Calculated properties

4H-SiC, complex of magnesium substituting for silicon and titanium substituting for silicon, 4H polytype, charge 0, C1 symmetry, local vibrational mode: the highest of 4, mostly of atoms other than the defect's Mg, in a phonon gap / DFT (r2SCAN) (remark: the ground state's spin is unsure) / squared amplitude of the normalized mass-weighted eigenvector on a C atom 2.05 Å from the defect Mg: 0.58 / fraction of the mode's kinetic energy localized on the defect's Mg atom: 0.09 / fraction of the mode's kinetic energy on a nearby Ti atom: 0.07
amorphous In-Ga-Zn-O (In:Ga:Zn = 2:1:2), In atom (bonded to 6 O at 2.10 to 2.50 Å), defect-free, melt-quenched sample 7 / r²SCAN with semicore states (remark: such values missed their lab check, which had only other elements; a learned potential made the glass; the sign means little, as η is near 1) / C_Q(¹¹⁵In): -168 MHz
C_Al near the a-Al₂O₃/a-InGaZnO₄ interface, 0.1 Å into the amorphous Al2O3 from interface 2, at a site bonded to 4 O, Fermi level at the VBM of amorphous InGaZnO4, against graphite and fcc Al / HISS (remark: one site in one model; includes a wider rearrangement of the stack; not converged with the cell's size; a hybrid's energy for a metal is a doubtful reference; not checked against measurements) / E_form(q = +1): 2.53 eV
adsorbate-free rutile-type TiO₂(110), ordered monolayer of the phosphonic acid C6H6F9O3P (R-PO(OH)2 → RPO3H* + H*, R = 1H,1H,2H,2H-perfluorohexyl, H* on a surface anion), 2.61 molecules/nm², 1 per cell / optB88-vdW on rev-vdW-DF2 geometries (remark: not checked against measurements; sensitive to the slab's thickness) / ΔE_rxn per molecule (vs uncoated surface + gas, negative if favourable): -3.38 eV